DFT results

When monoclinic PbTi₄O₉ (C2) is calculated with MACE-MPA-0 (machine-learned potential), the energy of formation is -2.9 eV/atom.
We ran LDA on C10H14FeN4O12 (P-1) (at 2 GPa) and found that its net moment is 0.1 μB/atom.
When hexagonal Li₆AsP (P-6m2) is calculated with BEEF-vdW, the computed band gap is 0.7 eV.
When tetragonal K₂ZnCdAs₂ (P-4m2) is calculated with PET-OMat-S (machine-learned potential) (remark: without LO-TO splitting), the top optical phonon is 175 cm-1.
We ran r²SCAN on tetragonal La₂Pd₃CuAl₄ (P-4m2) and found that its computed band gap is 0.0 eV.
We ran r²SCAN on MgHg2ZnTe4 (P-4m2) (on the lattice of CdHg2ZnTe4) and found that its elastic constant C33 is 52.40 GPa, its elastic constant C44 is 21.13 GPa, its Poisson's ratio (Hill average) is 0.324, its longitudinal speed of sound in a polycrystal is 3.120 km/s, its transverse speed of sound in a polycrystal is 1.591 km/s and its elastic Debye temperature is 164.5 K.
When trigonal Tc₃Si₂Te₆ (P-31c) is calculated with MS0 (remark: doubtful: a missing or small moment may come from starting with too little spin, or none), the computed band gap is 0.0 eV.
When cubic PtTi (P2₁3) is calculated with EAM (force field), the elastic constant C11 is 78.43 GPa, the elastic constant C12 is 180.9 GPa and the elastic constant C44 is 8.80 GPa.
We ran PBEsol on monoclinic Sc₂PdSi₂ (C2/m) and found that its lowest optical phonon at the zone centre (negative if imaginary) is 102.2 cm⁻¹.
We ran PBEsol on trigonal Li₃AgSc₄Se₈ (P-3m1) (same cell size and shape as Li₃AgLu₄Se₈) and found that its computed smallest direct gap is 0.853 eV.
When monoclinic WTaMoCo₅ (Cm) is calculated with HSE06, the volume is 12 Å³/atom.
When monoclinic C₈H₆Te₂ (P2₁/c) is calculated with evGW@r2SCAN, the computed smallest direct gap is 4.046 eV.